First-principles data

crystal, symmetry, system, functional, result
Rb2NiCl5, I4mm, "(100) surface, 14.1 Å film", HSE06, surface energy per unit area 0.11 J/m2
ScPd4Au3, I4/mmm, "(100) surface, 8.2 Å film", HISS, electronic density of states near the Fermi level (within about 0.2 eV) 0.150 states/eV per atom
InSbSe3, Cmc21, "sheet, 2 layers", TM, hole effective mass m_h* harmonically averaged over directions 0.322 m₀
tetragonal YPd5Sn, "P4/mmm, tetragonal", -, r2SCAN, ΔE_f -0.72 eV per atom